Crystal & Space group & System & Functional & Remark & Result \\
\hline
tavorite LiFeSO$_{4}$F & - & neutral Li vacancy, relative to the pure elements, supercell of 32 atoms & WC & doubtful: it includes the strain energy of another functional's geometry & formation energy 2.32 eV \\
BaCuAs & P2$_{1}$3, #198 & - & PET-OMAD-S+D3(BJ) (machine-learned potential) & - & lowest optical phonon at the zone centre (negative if imaginary) 57.44 cm⁻¹ \\
Nb$_{4}$VGe$_{3}$ & I4/mcm, #140 & (100)-oriented surface, 10.0 Å thick film & PET-MAD-S 1.6 (machine-learned potential) & - & surface energy 2.54 J/m2 \\
Cs$_{2}$PbF$_{2}$Cl$_{2}$ & I4/mmm, #139 & (100)-oriented surface, 4.9 Å thick film & DFT-LDA & doubtful: it includes the strain energy of another functional's geometry & surface energy 0.24 J/m2 \\